Simulation summary

formula  space group  method  result
Cu6SnWS8  F-43m  HSE  p-type Fermi surface complexity factor calculated with the HSE06 hybrid functional 3.0; smallest eigenvalue of the HSE06 hole effective mass tensor 1.13 m_0; largest principal hole effective mass (HSE06) 1.13 m_0; smallest HSE06 direct gap between the top two valence bands near the band edge 0.01 eV; assured p-type complexity factor at the HSE06 level 3.0; assured m*_DOS,h (HSE06) 2.33 m_0
Ga3PSe3  Pmn21  HSE  p-type Fermi surface complexity factor calculated with the HSE06 hybrid functional 3.3; smallest eigenvalue of the HSE06 hole effective mass tensor 0.30 m_0; smallest HSE06 direct gap between the top two valence bands near the band edge 0.04 eV; assured p-type complexity factor at the HSE06 level 3.3; assured m*_DOS,h (HSE06) 1.72 m_0; n-type Fermi surface complexity factor N_v*K* from HSE06 1
ordered Hg0.5Cd0.5O  C2/m  HSE  p-type Fermi surface complexity factor calculated with the HSE06 hybrid functional 3.2; smallest eigenvalue of the HSE06 hole effective mass tensor 0.83 m_0; largest principal hole effective mass (HSE06) 6.33 m_0; smallest HSE06 direct gap between the top two valence bands near the band edge 0.13 eV; assured p-type complexity factor at the HSE06 level 1.8; assured m*_DOS,h (HSE06) 1.73 m_0
ZrSeS2  P21/m  HSE  p-type Fermi surface complexity factor calculated with the HSE06 hybrid functional 2.6; smallest eigenvalue of the HSE06 hole effective mass tensor 0.20 m_0; largest principal hole effective mass (HSE06) 5.64 m_0; smallest HSE06 direct gap between the top two valence bands near the band edge 0.36 eV; assured p-type complexity factor at the HSE06 level 2.6; assured m*_DOS,h (HSE06) 0.91 m_0